{"formula": "KIrS2", "sg": "R-3m", "xc": "evGW0@r²SCAN", "calculated widest gap near the Fermi level [eV]": 2.190, "calculated gap between filled and empty levels [eV]": 2.190}
{"formula": "BaMoO4", "sg": "I41/amd, tetragonal", "xc": "r2SCAN", "calculated widest gap near the Fermi level [eV]": 4.362, "calculated gap between filled and empty levels [eV]": 4.362, "measured": "BaMoO4 (scheelite, I41/a): optical gap 4.5 eV (powder, ball-milled 5 h at 500 rpm, crystallite size 24 nm, UV-Vis absorption)"}